Ba<sub>24</sub>Sb<sub>7</sub>H(BO<sub>3</sub>)<sub>8</sub> (space group Cm) was studied in HSEsol, where its calculated band gap including spin-orbit coupling equals 0.84 eV, its mass per unit volume equals 5.03 g cm⁻³ and its E<sub>hull</sub> (compound itself excluded from the hull) equals 18 meV atom⁻¹.
Within r2SCANh, Pb<sub>8</sub>Ti<sub>15</sub>MoO<sub>40</sub> (space group Pm) is found to have a calculated band gap including spin-orbit coupling of 1.67 eV, a mass per unit volume of 6.16 g cm⁻³ and an E<sub>hull</sub> (compound itself excluded from the hull) of 45 meV atom⁻¹.